DFT results

[PBE] KSn4P3O12 (R3c), -1.2% biaxial strain in the (0001) plane: strain along the (0001) plane normal = 0.642 %
[PBEsol] AuBi4 (Ccce), using the AuSn4 cell parameters: mean nearest-neighbor separation = 2.868 Å, average nearest-neighbor distance at the 4-coordinate Bi site = 2.950 Å
[PBE] GeSn2Te3 (P-3m1), (11-20) plane strained biaxially by +1%: mean in-plane stress σ∥ (positive = tensile) = 0.884 GPa
[LAK] InN6Sc4Y (Cm), (100) plane strained biaxially by +2%: calculated direct gap Eg,dir = 1.188 eV